At the r²SCAN level, tetragonal sodium iron arsenide (NaFeAs) (P4/nmm) (at a temperature of 300 K) shows a lattice contribution to the thermal conductivity parallel to a of 6.2 W m-1 K-1, a κ_L along b of 6.2 W m-1 K-1 and a κ_L,c of 2.8 W m-1 K-1.
According to r²SCAN, trigonal Bi1 Ca1 O6 Ru1 (P-31c) has a Ca c-axis RMS displacement at 298 K of 0.080 Å, an rms displacement of Ca perpendicular to c at 298 K of 0.090 Å, a Bi c-axis RMS displacement at 298 K of 0.092 Å, an rms displacement of Bi perpendicular to c at 298 K of 0.067 Å, a Ru c-axis RMS displacement at 298 K of 0.083 Å and an rms displacement of Ru perpendicular to c at 298 K of 0.064 Å.
At the r²SCAN + SOC level, monoclinic osmium digermanide (OsGe2) (C2/m) (remark: The undoped crystal's own electrons and holes change the coefficient by 10 μV/K or more up to 10²⁰ per cm³ at 300 K, up to 10²⁰ at 600 K and up to 10²¹ at 900 K, and the second set's often at heavier doping and lower temperature too. Those values hang on the overlap, and on giving electrons and holes the same relaxation time. HSE06 gives these bands a gap of 0.22 eV) shows a Seebeck coefficient α (undoped, direction of maximum σ, T = 300 K) of 80 μV/K, a Seebeck coefficient α (undoped, direction of maximum σ, T = 600 K) of 101 μV/K, a Seebeck coefficient α (undoped, direction of maximum σ, T = 900 K) of 100 μV/K, an undoped Seebeck coefficient along the second-best conducting direction at 300 K of -24 μV/K, an undoped Seebeck coefficient along the second-best conducting direction at 600 K of -40 μV/K and an undoped Seebeck coefficient along the second-best conducting direction at 900 K of -58 μV/K.
According to r²SCAN + SOC, electrons in CaB2O2(OH)4 (C2/c) has a Seebeck coefficient α for a doping density of 1e+18/cm³ at 600 K of -508 μV/K, a Seebeck coefficient α for a doping density of 1e+19/cm³ at 600 K of -312 μV/K and a Seebeck coefficient α for a doping density of 1e+20/cm³ at 600 K of -135 μV/K.
At the r²SCAN level, orthorhombic potassium beryllium phosphate (KBePO4) (Pna21) shows a distance between the nearest phosphorus and oxygen atoms of 1.52 Å, a distance between the nearest beryllium and oxygen atoms of 1.61 Å and a distance between the nearest potassium and oxygen atoms of 2.73 Å.
At the r²SCAN+rVV10 level, rhombohedral ordered SrTe0.5Se0.5 (R-3m) shows a vibrational Helmholtz free energy at 50 K of 19 meV per atom, a vibrational Helmholtz free energy at 100 K of 13 meV per atom, a vibrational Helmholtz free energy at 200 K of -14 meV per atom, a vibrational Helmholtz free energy at 298 K of -53 meV per atom, a vibrational Helmholtz free energy at 600 K of -217 meV per atom and a vibrational Helmholtz free energy at 1000 K of -495 meV per atom.
According to r²SCAN, alpha-strontium aluminate has a percent expansion of the a axis for 1% volume expansion of 0.20, an axial strain ε_b (%) at a volume strain of 1% of 0.36 and a Δc/c_0 in percent at a ΔV/V_0 of 1% of 0.43.
According to r²SCAN, tetragonal Ba2 Cu1 O6 Te1 (I4/mmm) (at a temperature of 300 K) has a wavenumber below which modes carry 50% of the heat in a polycrystal with 100 nm grains of 97 1/cm and a wavenumber below which modes carry 90% of the heat in a polycrystal with 100 nm grains of 335 1/cm.
At the r²SCAN level, orthorhombic C1 Mg4 N4 (Pnma) (remark: has imaginary modes; without LO-TO splitting) shows a maximum zone-center phonon frequency (no LO-TO splitting) of 2119 1/cm.
At the r²SCAN + SOC level, orthorhombic Cu1 Hg2 In1 S4 (Pmn21) (remark: The undoped crystal's own electrons and holes change the coefficient by 10 μV/K or more up to 10¹⁹ per cm³ at 300 K, up to 10²⁰ at 600 K and up to 10²⁰ at 900 K, and the second set's often at heavier doping and lower temperature too. Those values, of which some even have their sign reversed, hang on the gap, and on giving electrons and holes the same relaxation time. r2SCAN usually makes a gap too narrow. HSE06 gives these bands a gap of 0.73 eV) shows a conductivity-to-relaxation-time ratio (undoped, c direction, 300 K) of 0.49 ×10¹⁸ per Ω m s, a conductivity-to-relaxation-time ratio (undoped, c direction, 600 K) of 1.7 ×10¹⁸ per Ω m s and a conductivity-to-relaxation-time ratio (undoped, c direction, 900 K) of 3.4 ×10¹⁸ per Ω m s.
According to r²SCAN and r²SCAN+rVV10, monoclinic ordered Mg0.5Cd0.5Te0.75Se0.25 (C2) has an ε_s of 8.6.
At the HSE06 + SOC level, D022 vanadium trialuminide (I4/mmm) shows an intrinsic electron or hole concentration at 300 K of 1.3e+20 per cm³, an intrinsic electron or hole concentration at 600 K of 2.3e+20 per cm³ and an intrinsic electron or hole concentration at 900 K of 3.4e+20 per cm³.
At the r²SCAN level, triclinic Ca5 Ge3 O11 (P-1) shows a highest lattice vibrational frequency of 848 1/cm, a frequency of the uppermost LO branch as q → 0 of 848 1/cm, an arithmetic mean of the phonon frequencies of 355 1/cm, a Debye temperature from the first moment of the phonon density of states of 681 K, a maximum phonon gap of 146 1/cm and a zero-point vibrational energy of 66.1 meV per atom.
At the r²SCAN and r²SCAN+rVV10 level, SrH4P2O6 (P-1) shows an ω_LO,max of 3303 1/cm.
According to r²SCAN+U, FeTiF6 (P-1) (at 300 K) has a lattice thermal conductivity along the a axis within a single 100 nm grain of 2.3 W m-1 K-1, a phonon thermal conductivity in the b direction inside one 100 nm grain of 2.4 W m-1 K-1 and a κ_L along c in a single 100 nm grain of 2.8 W m-1 K-1.
According to r²SCAN+U, HfV2O6 (Cm) has a spontaneous electric polarisation (P_s) of 20.3 μC/cm² and an upper-bound estimate of the polarization reversal barrier E_b of 1.7 meV per atom.
According to r²SCAN, trigonal As1 Ba1 O6 Sb1 (P312) (at a temperature of 300 K) has an upper cut-off frequency enclosing 50% of the integrated spectral thermal conductivity κ(ω) of 71 1/cm and an upper cut-off frequency enclosing 90% of the integrated spectral thermal conductivity κ(ω) of 225 1/cm.
According to r²SCAN, orthorhombic Ga5 P3 Se3 (Pmm2) has an energy above the hull (EAH) of 6 meV per atom, a cohesive energy E_c of 3.50 eV atom⁻¹ and a theoretical density of 4.58 g/cm^3.
At the HSE06 + SOC level, positive charge carriers (holes) in orthorhombic Al1 N1 O2 Zn2 (Cmc21) shows a Seebeck coefficient α for a doping density of 1e+18/cm³ at 300 K of 582 μV/K, a Seebeck coefficient α for a doping density of 1e+19/cm³ at 300 K of 385 μV/K, a Seebeck coefficient α for a doping density of 1e+20/cm³ at 300 K of 197 μV/K and a Seebeck coefficient α for a doping density of 1e+21/cm³ at 300 K of 85 μV/K.
At the r²SCAN+U level, BaCr2(P2O7)2 (P-1) (at 600 K) shows a lattice thermal conductivity along the a axis within a single 100 nm grain of 2.2 W m-1 K-1, a phonon thermal conductivity in the b direction inside one 100 nm grain of 2.1 W m-1 K-1 and a κ_L along c in a single 100 nm grain of 2.0 W m-1 K-1.
According to r²SCAN+rVV10 and r²SCAN, GeTaF7 (P21) has a Frohlich constant for electrons of 13.4, a Fröhlich coupling constant α for holes of 13.0 and an average energy of the polar longitudinal-optic modes of 46 meV.
According to r²SCAN + SOC, positive charge carriers (holes) in triclinic O5 S1 Te1 (P-1) (remark: The holes are so heavy that they may hop rather than move in bands, which the calculation assumes) has a Seebeck coefficient α for a doping density of 1e+18/cm³ at 300 K of 672 μV/K, a Seebeck coefficient α for a doping density of 1e+19/cm³ at 300 K of 474 μV/K, a Seebeck coefficient α for a doping density of 1e+20/cm³ at 300 K of 277 μV/K and a Seebeck coefficient α for a doping density of 1e+21/cm³ at 300 K of 85 μV/K.
At the r²SCAN level, pyrite-type zinc disulfide (at a temperature of 300 K) shows an upper cut-off frequency enclosing 50% of the integrated spectral thermal conductivity κ(ω) of 46 1/cm and an upper cut-off frequency enclosing 90% of the integrated spectral thermal conductivity κ(ω) of 148 1/cm.
According to r²SCAN + SOC, orthorhombic As1 In1 Se1 (Pnma) (remark: The undoped crystal's own electrons and holes change the coefficient by 10 μV/K or more up to 10¹⁸ per cm³ at 900 K, and the second set's often at heavier doping and lower temperature too. Those values hang on the gap, and on giving electrons and holes the same relaxation time. r2SCAN usually makes a gap too narrow. HSE06 gives these bands a gap of 1.22 eV) has an electrical conductivity per relaxation time σ/τ of the undoped material at 600 K of 0.0010 ×10¹⁸ per Ω m s and an electrical conductivity per relaxation time σ/τ of the undoped material at 900 K of 0.038 ×10¹⁸ per Ω m s.
According to r²SCAN, orthorhombic Cu3 S2 Se2 Ta1 (Cmm2) (at a temperature of 300 K) has an upper cut-off frequency enclosing 50% of the integrated spectral thermal conductivity κ(ω) of 38 1/cm and an upper cut-off frequency enclosing 90% of the integrated spectral thermal conductivity κ(ω) of 67 1/cm.
According to HSE06 + SOC, positive charge carriers (holes) in orthorhombic S5 Sr2 Zn1 Zr1 (Cmc21) has a Seebeck coefficient α for a doping density of 1e+18/cm³ at 900 K of 683 μV/K, a Seebeck coefficient α for a doping density of 1e+19/cm³ at 900 K of 485 μV/K, a Seebeck coefficient α for a doping density of 1e+20/cm³ at 900 K of 293 μV/K and a Seebeck coefficient α for a doping density of 1e+21/cm³ at 900 K of 130 μV/K.
At the r²SCAN+rVV10 level, GeSiS3 (P21/c) shows a vibrational Helmholtz free energy at 50 K of 47 meV per atom, a vibrational Helmholtz free energy at 100 K of 43 meV per atom, a vibrational Helmholtz free energy at 200 K of 28 meV per atom, a vibrational Helmholtz free energy at 298 K of 3 meV per atom, a vibrational Helmholtz free energy at 600 K of -112 meV per atom and a vibrational Helmholtz free energy at 1000 K of -322 meV per atom.
According to r²SCAN, RhAsS (Pca21) (at 300 K) has a lattice contribution to the thermal conductivity parallel to a of 28 W m-1 K-1, a κ_L along b of 26 W m-1 K-1 and a κ_L,c of 31 W m-1 K-1.
According to HSE, orthorhombic Al1 Au1 Te2 (Ibam) has a high-frequency relative permittivity of 7.98, a real part of the refractive index of 2.82, a Δn of 0.349, a normal-incidence reflectivity from ε_∞ of 0.228 and a high-frequency polarizability α_∞ of 19.5 Å³ per formula unit.
At the r²SCAN+U level, 8H-barium manganite (P63/mmc) shows a single-axis rms displacement u_rms (Ba, 298 K) of 0.089 Å, a single-axis rms displacement u_rms (Mn, 298 K) of 0.061 Å and a single-axis rms displacement u_rms (O, 298 K) of 0.081 Å.
According to r²SCAN+U and HSE06, monoclinic F3 Fe1 Na2 O4 S1 (P21/m) has a high-frequency relative permittivity of 2.40, a lattice contribution to the static dielectric constant of 5.75, a real part of the refractive index of 1.55, a Δn of 0.080, a normal-incidence reflectivity from ε_∞ of 0.047 and a high-frequency polarizability α_∞ of 10.3 Å³ per formula unit.
At the r²SCAN + SOC level, positive charge carriers (holes) in hexagonal S2 Sc1 Tl1 (P63/mmc) (remark: The undoped crystal's own electrons and holes change the coefficient by 10 μV/K or more up to 10¹⁸ per cm³ at 900 K, and the second set's often at heavier doping and lower temperature too. Those values hang on the gap, and on giving electrons and holes the same relaxation time. r2SCAN usually makes a gap too narrow. HSE06 gives these bands a gap of 1.27 eV) shows a Seebeck coefficient α for a doping density of 1e+18/cm³ at 600 K of 484 μV/K, a Seebeck coefficient α for a doping density of 1e+19/cm³ at 600 K of 288 μV/K and a Seebeck coefficient α for a doping density of 1e+20/cm³ at 600 K of 116 μV/K.